Relaxed structures from a DFT study of the aqueous cleavage of the Si-Si bond of SiHF-Si on an edge of a ten-atom cage cut from silicon and capped with H, as on a (100) face (a cluster model of silicon) by water (helped by NH3); 3 further explicit waters

They can include metastable forms and fragments. Learned potentials proposed many of the starting structures.

The reactants' complex (1 F, 26 H, 1 N, 4 O and 10 Si atoms, singlet), relaxed in B3LYP-D4 in a continuum of water:
42
pbc="F F F"
F -2.523 1.122 2.52
Si -1.137 0.497 1.819
Si -1.982 -1.33 0.611
Si -3.974 -0.53 -0.348
Si -3.497 1.302 -1.742
Si -2.036 0.596 -3.441
Si -0.034 -0.198 -2.498
Si -0.609 -2.03 -1.152
Si 0.925 1.606 -1.346
Si -0.47 2.257 0.417
Si -2.472 3.04 -0.535
O 4.938 0.495 0.514
N 0.885 -2.807 2.599
O 2.971 1.217 2.293
O 3.265 -1.355 -0.627
O 1.253 -0.579 1.06
H -0.317 0.222 3.018
H -2.29 -2.469 1.524
H -4.943 -0.124 0.708
H -4.619 -1.599 -1.162
H -4.763 1.802 -2.354
H -1.753 1.734 -4.361
H -2.686 -0.48 -4.242
H 0.876 -0.642 -3.595
H 0.575 -2.792 -0.683
H -1.413 -2.958 -2.001
H 0.993 2.747 -2.306
H 2.312 1.335 -0.897
H 0.165 3.347 1.215
H -3.398 3.54 0.519
H -2.193 4.172 -1.463
H 4.427 -0.233 0.076
H 5.7 0.061 0.926
H 0.54 -3.584 2.03
H 0.187 -2.648 3.33
H 1.729 -3.142 3.07
H 2.705 2.129 2.102
H 3.734 1.039 1.687
H 3.46 -2.285 -0.436
H 2.482 -1.134 -0.059
H 1.158 -1.389 1.652
H 1.825 0.049 1.558

The products' complex (1 F, 26 H, 1 N, 4 O and 10 Si atoms, singlet), relaxed in B3LYP-D4 in a continuum of water:
42
pbc="F F F"
F -1.635 1.285 3.509
Si -0.769 0.882 2.16
Si -2.24 -0.625 1.072
Si -2.427 -0.567 -1.274
Si -0.922 -1.878 -2.519
Si -0.767 -4.031 -1.598
Si -0.065 -3.865 0.635
Si -1.776 -2.799 1.838
Si 2.004 -2.756 0.751
Si 2.013 -0.714 -0.405
Si 1.238 -0.969 -2.598
O -1.374 4.645 1.824
N -0.059 2.843 -1.215
O -0.36 2.204 1.374
O 2.214 2.895 1.581
O 2.765 3.121 -1.078
H 0.394 0.151 2.74
H -3.611 -0.29 1.568
H -2.359 0.844 -1.751
H -3.793 -1.067 -1.603
H -1.463 -1.969 -3.908
H -2.092 -4.711 -1.651
H 0.196 -4.845 -2.391
H 0.12 -5.236 1.198
H -1.418 -2.741 3.284
H -2.996 -3.648 1.716
H 3.035 -3.64 0.137
H 2.386 -2.537 2.174
H 3.37 -0.103 -0.365
H 2.129 -1.879 -3.369
H 1.219 0.354 -3.285
H -2.273 4.532 2.164
H -1.036 3.718 1.688
H -0.433 2.17 -1.889
H 0.974 2.927 -1.334
H -0.255 2.524 -0.215
H -0.499 3.753 -1.38
H 1.075 0.227 0.254
H 1.243 2.658 1.547
H 2.257 3.734 2.064
H 2.681 3.035 -0.093
H 3.309 2.369 -1.355

An intermediate (1 F, 26 H, 1 N, 4 O and 10 Si atoms, singlet), relaxed in B3LYP-D4 in a continuum of water:
42
pbc="F F F"
F 3.038 -0.059 -0.583
Si 1.344 -0.505 -1.084
Si 0.83 -0.821 1.208
Si 0.437 -3.099 1.648
Si -1.527 -3.863 0.619
Si -3.341 -2.655 1.488
Si -3.048 -0.373 1.031
Si -1.049 0.324 2.037
Si -2.826 -0.053 -1.281
Si -0.875 -1.147 -1.995
Si -1.357 -3.427 -1.677
O 1.444 3.594 1.457
N -0.213 3.143 -0.761
O 3.654 2.204 0.639
O 3.164 2.948 -1.982
O 1.192 0.997 -1.858
H 1.942 -1.667 -1.813
H 1.957 -0.432 2.114
H 1.592 -3.919 1.177
H 0.338 -3.309 3.123
H -1.715 -5.319 0.9
H -4.613 -3.139 0.877
H -3.451 -2.871 2.96
H -4.194 0.401 1.598
H -0.893 1.795 1.853
H -1.128 0.09 3.509
H -2.74 1.419 -1.529
H -4.072 -0.516 -1.964
H -0.88 -0.985 -3.492
H -0.263 -4.282 -2.229
H -2.613 -3.877 -2.35
H 0.362 3.36 0.091
H 1.047 3.157 2.225
H 0.179 2.282 -1.213
H 2.251 3.063 1.246
H -0.166 3.927 -1.42
H 3.476 1.29 0.31
H 4.474 2.157 1.152
H 3.921 2.772 -2.561
H 3.512 2.846 -1.069
H -1.19 2.99 -0.494
H 1.998 1.565 -1.906

An intermediate (1 F, 26 H, 1 N, 4 O and 10 Si atoms, singlet), relaxed in B3LYP-D4 in a continuum of water:
42
pbc="F F F"
F -3.547 0.595 -1.703
Si -2.668 -0.689 -1.198
Si -2.734 -0.774 1.144
Si -2.993 1.357 2.114
Si -1.045 2.308 3.008
Si -0.015 0.674 4.339
Si 0.833 -1.001 2.934
Si -0.978 -2.127 1.949
Si 2.215 -0.017 1.311
Si 0.892 1.246 -0.165
Si 0.388 3.023 1.292
O -1.154 -0.543 -1.828
N 2.345 0.553 -3.628
O -0.325 0.086 -4.404
O 2.959 -1.798 -2.241
O 0.436 -2.84 -2.112
H -3.284 -1.86 -1.864
H -4.003 -1.515 1.422
H -3.601 2.26 1.096
H -4 1.199 3.204
H -1.485 3.443 3.878
H -0.985 0.111 5.323
H 1.1 1.282 5.12
H 1.56 -2.013 3.761
H -1.579 -3.04 2.964
H -0.507 -2.989 0.826
H 3.312 0.678 2.061
H 2.904 -1.154 0.618
H 1.998 1.92 -0.965
H 1.545 3.699 1.963
H -0.343 4.127 0.593
H 3.211 -1.583 -1.329
H -0.502 0.057 -1.294
H 2.393 1.353 -2.986
H 2.973 0.715 -4.421
H 1.359 0.44 -3.968
H -0.718 -0.13 -3.529
H -0.806 0.87 -4.709
H 2.061 -2.211 -2.16
H 2.632 -0.317 -3.11
H 0.302 -3.339 -1.291
H -0.147 -2.055 -2.018
